Simulation summary

TiRuPtAl in I-4m2
functional: RPA@r2SCAN
heat of formation: -0.92 eV/atom

RhPdIn<sub>2</sub> in Pm-3m
functional: rVV10
heat of formation: -0.39 eV/atom

Co<sub>3</sub>AsO<sub>8</sub> in R-3m
functional: DFT (r2SCAN)
heat of formation: -1.16 eV/atom

Hf<sub>5</sub>C<sub>4</sub>O in R-3m
functional: DFT (PBEsol)
remark: doubtful: two programs disagree under PBEsol
heat of formation: -1.34 eV/atom

KSbI4 in C2/m
functional: HSE06+D3(BJ)
heat of formation: -1.06 eV/atom

K2NaZrOF5 in I4mm
functional: SevenNet-l3i5 (machine-learned potential)
heat of formation: -3.12 eV/atom

Mg3Zn3Se4Te2 in P3m1
functional: DFT (r2SCAN)
heat of formation: -1.04 eV/atom

Nb3Co2PdSi3 in P3m1
functional: LAK
remark: doubtful: it includes the strain energy of another functional's geometry
heat of formation: -0.07 eV/atom